Computed values

[r2SCAN] O vacancy with added F near the amorphous SiO₂/amorphous InGaZnO₄ interface (model 2), 0.5 Å into the amorphous InGaZnO4 from interface 2 (remark: one site in one model; the defect moves or rebonds away from this site; a lower structure may be missing; not checked against measurements): binding energy of F relative to interstitial F at 5.4 Å into the amorphous SiO₂, positive for bound, EF at the a-InGaZnO₄ VBM = 1.70 eV, binding energy of F relative to interstitial F at 5.4 Å into the amorphous SiO₂, positive for bound, EF at the a-InGaZnO₄ midgap = 2.46 eV, Eb(F) referenced to F interstitial 5.4 Å inside a-SiO₂, bound > 0, EF = EC of a-InGaZnO₄ = 2.90 eV